orthorhombic CaBiO2I (110) surface [Cmcm, #63], 20.9 Å film by r2SCAN+rVV10 → surface energy 0.81 J/m2
monoclinic Hf2Ta2GaSi [C2, #5] by DFT-PBEsol → volume 17.2 Å³/atom